Simulation summary

1. Ti₂Cu₃Ag (space group P6̄m2): EAM (force field) GH 32.61 GPa, VRH Young's modulus 88.69 GPa, largest normal-mode wavenumber at the simulation cell's Brillouin-zone center 328.3 1/cm, enthalpy of mixing ΔH_mix from the P6/mmm end members TiCu₂ and TiAg₂ 32.61 meV per atom, Hill-averaged Poisson ratio 0.360, polycrystalline longitudinal elastic wave velocity vl 4.547 km/s
2. Mg₂Hg₄STe₅ (space group P3m1): PET-OMAD-S (machine-learned potential) GH 10.92 GPa, VRH Young's modulus 30.02 GPa, elastic constant C11 58.01 GPa, elastic constant C12 32.88 GPa, elastic constant C13 27.77 GPa, elastic constant C33 67.27 GPa